[r²SCAN] tetragonal Sc2CoIn [P4/mmm, tetragonal]: lowest zone-centre optic mode frequency (negative when imaginary) = 121.4 cm^-1
[GGA-PBEsol] rhombohedral Na2TaBiO6 [R3, rhombohedral]: lowest zone-centre optic mode frequency (negative when imaginary) = 41.06 cm^-1, mean high-frequency relative permittivity = 5.954, orientationally averaged refractive index in the long-wavelength limit = 2.440
[GGA-PBEsol] PtPbPO6 [P312]: lowest zone-centre optic mode frequency (negative when imaginary) = 84.64 cm^-1
[r²SCAN] hexagonal Mo3WN4 [P-6m2, hexagonal], -0.8% [11-20] uniaxial strain: lowest zone-centre optic mode frequency (negative when imaginary) = 114.8 cm^-1
[MACE-MPA-0 (machine-learned potential)] Hf3ZrO [Pm-3m]: lowest zone-centre optic mode frequency (negative when imaginary) = 65.38 cm^-1
[GGA-PBEsol] Sc2FeCuCo4C2 [I4/mmm], at 2 GPa: lowest zone-centre optic mode frequency (negative when imaginary) = 78.25 cm^-1
[rVV10] 1T-Sc2CCl2: lowest zone-centre optic mode frequency (negative when imaginary) = 122.8 cm^-1
[GGA-PBEsol] monoclinic SnSi2Ge3 [Cm, monoclinic]: lowest zone-centre optic mode frequency (negative when imaginary) = 60.35 cm^-1
[GGA-PBEsol] ZrAl3-type Pd3In [I4/mmm], +2% biaxial strain in the (100) plane, other dimensions held: lowest zone-centre optic mode frequency (negative when imaginary) = 90.18 cm^-1
[GGA-PBEsol] tetragonal OsIn3 [P42/mnm, tetragonal]: lowest zone-centre optic mode frequency (negative when imaginary) = 48.58 cm^-1
[GGA-PBEsol] hexagonal KYO2 [P63/mmc, hexagonal]: lowest zone-centre optic mode frequency (negative when imaginary) = 54.04 cm^-1, mean high-frequency relative permittivity = 3.632, orientationally averaged refractive index in the long-wavelength limit = 1.906, linear birefringence (e-ray index minus o-ray index) = -0.147
[r²SCAN] cubic KTaO3, [001]–[110] shear strain: +1.2% (remark: doubtful: two programs disagree under PBEsol): lowest zone-centre optic mode frequency (negative when imaginary) = -31.69 cm^-1
[HSE] rhombohedral CrCl3 [R-3c, rhombohedral], cell parameters taken from MoCl3: lowest zone-centre optic mode frequency (negative when imaginary) = 99.57 cm^-1
[MACE-MPA-0 (machine-learned potential)] Ti4GaO2S [P-6m2] (remark: doubtful: it relaxed to a cell whose proportions differ from the given one's by over 8%): lowest zone-centre optic mode frequency (negative when imaginary) = 94.13 cm^-1
[GGA-PBEsol] Cu3Au-type Mn3Ge: lowest zone-centre optic mode frequency (negative when imaginary) = 184.0 cm^-1
[MACE-MPA-0 (machine-learned potential)] tetragonal CdZnSn2As4 [I-4, tetragonal], pressure: 4.5 GPa: lowest zone-centre optic mode frequency (negative when imaginary) = 37.01 cm^-1
[GGA-PBEsol] Ti4MoWAl6 [C2/m], +1.6% uniaxial strain along [010]: lowest zone-centre optic mode frequency (negative when imaginary) = 122.5 cm^-1
[EAM (force field)] TiAl3-type TaNi3, biaxially strained by -3.6% in the (001) plane: lowest zone-centre optic mode frequency (negative when imaginary) = 118.6 cm^-1
[GGA-PBEsol] tetragonal Si5C3Ge2 [I-4m2, tetragonal]: lowest zone-centre optic mode frequency (negative when imaginary) = 68.36 cm^-1
[HSE] hexagonal TiGe2 [P6222, hexagonal]: lowest zone-centre optic mode frequency (negative when imaginary) = 106.8 cm^-1
[PET-MAD-S 1.6+D3(BJ) (machine-learned potential)] tetragonal ScGe2NbO8 [I-4, tetragonal]: lowest zone-centre optic mode frequency (negative when imaginary) = 153.7 cm^-1, average lattice thermal conductivity at room temperature = 7.790 W/m·K, in-plane (⊥ c) lattice thermal conductivity at room temperature = 9.404 W/m·K, κph ∥ c at room temperature = 4.561 W/m·K, lattice thermal conductivity (κxx + κyy + κzz)/3 at room temperature with one isotope per element = 7.859 W/m·K
[PET-MAD-S 1.6 (machine-learned potential)] tetragonal LiAgAl2S4 [I-4, tetragonal], cell parameters taken from LiAgAl2Se4: lowest zone-centre optic mode frequency (negative when imaginary) = 53.96 cm^-1
[HSE] cubic Mo2NiGa [F-43m, cubic]: lowest zone-centre optic mode frequency (negative when imaginary) = 152.7 cm^-1
[SevenNet-l3i5 (machine-learned potential)] orthorhombic Ti2SiGe [Cmmm, orthorhombic] (remark: doubtful: it relaxed to a cell whose proportions differ from the given one's by over 8%): lowest zone-centre optic mode frequency (negative when imaginary) = 91.53 cm^-1
[PET-OMat-S (machine-learned potential)] Mg4SnSe2Te3 [R3m], -1% biaxial strain in the (0001) plane: lowest zone-centre optic mode frequency (negative when imaginary) = 45.08 cm^-1
[HSE] trigonal ZnS [P3m1, trigonal]: lowest zone-centre optic mode frequency (negative when imaginary) = 33.72 cm^-1
[GGA-PBEsol] orthorhombic Ca2Mg2AsSe2Cl [Imm2, orthorhombic]: lowest zone-centre optic mode frequency (negative when imaginary) = 50.01 cm^-1, mean high-frequency relative permittivity = 6.641, orientationally averaged refractive index in the long-wavelength limit = 2.577
[GGA-PBEsol] Be5CdTe6 [P31m]: lowest zone-centre optic mode frequency (negative when imaginary) = 53.52 cm^-1, mean high-frequency relative permittivity = 7.785, orientationally averaged refractive index in the long-wavelength limit = 2.790, linear birefringence (e-ray index minus o-ray index) = 0.023
[GGA-PBEsol] WC-type ZrS, biaxially strained by +2% in the (10-10) plane: lowest zone-centre optic mode frequency (negative when imaginary) = 294.2 cm^-1
[GGA-PBEsol] hexagonal TiPdGe [P-62m, hexagonal], -1% [11-20] uniaxial strain: lowest zone-centre optic mode frequency (negative when imaginary) = 85.91 cm^-1
[r²SCAN] tetragonal Fe2CrCSn [P4/mmm, tetragonal], +3% [001] uniaxial strain: lowest zone-centre optic mode frequency (negative when imaginary) = 135.9 cm^-1
[HSE] tetragonal WCu2Ni [P4/mmm, tetragonal], cell parameters taken from WRu2Ni: lowest zone-centre optic mode frequency (negative when imaginary) = 135.0 cm^-1